Computed values

ordered InP0.2As0.6Sb0.2 (Imm2) was studied in PET-OMAD-S (machine-learned potential), where its bulk modulus K equals 53 GPa. Within r2SCAN meta-GGA, KScTe2 (P63/mmc) is found to have a bulk modulus K of 33 GPa. AsAu3BaGe4Sr (Pmm2) was studied in SevenNet-0 (machine-learned potential), where its bulk modulus K equals 60 GPa. Within PET-OMAD-S (machine-learned potential), BLiMgN2 (I-4m2) is found to have a bulk modulus K of 80 GPa.